First-principles data

* 4H-SiC [P63mc, hexagonal], pair made of a Si-on-C antisite and a vanadium atom occupying a Si lattice site, 4H polytype, charge 0, spin 1/2, on the quasi-cubic site of C and the quasi-cubic site of Si, about C1 symmetry, nucleus: V with 4 C at 1.90 to 2.40 Å and 2 Si at 2.28 to 2.61 Å, part of the defect and with the most spin: HSE (remark: transition-metal guests' couplings missed their lab check; the orbital term is left out, and may be large) isotropic hyperfine constant a_iso of vanadium-51 -56.3 MHz, ⁵¹V anisotropic hyperfine coupling constant b (A∥ = A_iso + 2b) -84.4 MHz